Computed values

Within r²SCAN+U, La$_{4}$FeO$_{8}$ [Cmmm, no. 65] is found to have a distance to the next valence band of its spin of 0.01 eV. Sc$_{4}$V$_{2}$O$_{9}$ [P$\bar{3}$c1, no. 165] was studied in r²SCAN+U, where its distance to the next valence band of its spin equals 0.00 eV. K$_{2}$InTiI$_{6}$ [P1, no. 1] was studied in r²SCAN+U+rVV10, where its distance to the next valence band of its spin equals 0.01 eV. Cs$_{4}$FeO$_{3}$ [P$\bar{1}$, no. 2] was studied in r²SCAN+U+rVV10, where its distance to the next valence band of its spin equals 0.01 eV. Within r²SCAN+U+rVV10, Li$_{2}$NiCl$_{5}$ [Cmcm, no. 63] is found to have a distance to the next valence band of its spin of 0.00 eV. Within r²SCAN+U+rVV10, K$_{2}$Mn$_{3}$Cl$_{8}$ [C2/m, no. 12] is found to have a distance to the next valence band of its spin of 0.05 eV. Sr$_{3}$CrSbO$_{7}$ [I4mm, no. 107] was studied in r²SCAN+U, where its distance to the next valence band of its spin equals 0.31 eV. Within r²SCAN+U, LiCrSnCl$_{6}$ [P$\bar{3}$1c, no. 163] is found to have a distance to the next valence band of its spin of 0.21 eV. Ni$_{2}$Pt$_{3}$O$_{8}$ [C2/m, no. 12] was studied in r²SCAN+U, where its distance to the next valence band of its spin equals 0.25 eV. Within r²SCAN+U, Dy$_{2}$VO$_{5}$ [P2$_{1}$/c, no. 14] is found to have a distance to the next valence band of its spin of 0.00 eV. C$_{10}$H$_{9}$ClCuN$_{2}$O$_{5}$ [C2/m, no. 12] was studied in r²SCAN+rVV10, where its distance to the next valence band of its spin equals 0.22 eV and its distance to the valence top of the other spin equals 0.82 eV. Within r²SCAN+U, Ti$_{4}$BCl$_{6}$ [P$\bar{4}$2$_{1}$m, no. 113] is found to have a distance to the next valence band of its spin of 0.00 eV. MgCrP$_{2}$O$_{7}$ [P$\bar{1}$, no. 2] was studied in r²SCAN+U, where its distance to the next valence band of its spin equals 0.50 eV. Ca2NpF8 [I4/mmm] was studied in r²SCAN, where its distance to the next valence band of its spin equals 0.00 eV and its distance to the valence top of the other spin equals 2.56 eV. Li$_{2}$V(CO$_{3}$)$_{2}$ [P2$_{1}$/c, no. 14] was studied in r²SCAN+U, where its distance to the next valence band of its spin equals 0.14 eV. Within r²SCAN+rVV10, TlInPaCl6 [P-31c] is found to have a distance to the next valence band of its spin of 0.00 eV and a distance to the valence top of the other spin of 1.74 eV. Within r²SCAN+rVV10, CsCmTe2 [R-3m] is found to have a distance to the next valence band of its spin of 0.00 eV. RaVSi$_{2}$O$_{7}$ [I4/mmm, no. 139] was studied in r²SCAN+U, where its distance to the next valence band of its spin equals 1.70 eV. Na$_{2}$NiPd$_{2}$O$_{6}$ [C2/m, no. 12] was studied in r²SCAN+U, where its distance to the next valence band of its spin equals 0.17 eV. K$_{2}$NaMnBr$_{5}$ [Cmc2$_{1}$, no. 36] was studied in r²SCAN+U+rVV10, where its distance to the next valence band of its spin equals 0.00 eV. Gd$_{2}$Te$_{4}$O$_{11}$ [C2/c, no. 15] was studied in r²SCAN, where its distance to the next valence band of its spin equals 0.15 eV. Within r²SCAN+rVV10, KInPaCl6 [P-31c] is found to have a distance to the next valence band of its spin of 0.00 eV and a distance to the valence top of the other spin of 1.52 eV. Cu2Mg11O13 [C2/m] was studied in r²SCAN, where its distance to the next valence band of its spin equals 0.00 eV. Within r²SCAN+U, SmCrO$_{3}$ [Pnma, no. 62] is found to have a distance to the next valence band of its spin of 0.00 eV. Within r²SCAN+rVV10, Ac2 S6 Tl2 U1 [C2/m] is found to have a distance to the next valence band of its spin of 0.00 eV. K$_{3}$Mn$_{2}$PaSe$_{6}$ [C2/m, no. 12] was studied in r²SCAN+rVV10, where its distance to the next valence band of its spin equals 0.01 eV. CaMg$_{6}$NiO$_{8}$ [P4/mmm, no. 123] was studied in r²SCAN+U, where its distance to the next valence band of its spin equals 0.12 eV. Within r²SCAN, Li$_{3}$CeSc$_{2}$Se$_{6}$ [C2/m, no. 12] is found to have a distance to the next valence band of its spin of 1.35 eV and a distance to the valence top of the other spin of 1.32 eV. Li6TiI8 [R-3m] was studied in r²SCAN+U+rVV10, where its distance to the next valence band of its spin equals 0.00 eV. Within r²SCAN, Ra2InRuO6 [Fm-3m] is found to have a distance to the next valence band of its spin of 0.00 eV. Within r²SCAN+U, ZnNiF$_{4}$ [Cmmm, no. 65] is found to have a distance to the next valence band of its spin of 0.22 eV. Li$_{3}$FeO$_{2}$F$_{2}$ [P2/c, no. 13] was studied in r²SCAN+U, where its distance to the next valence band of its spin equals 0.00 eV.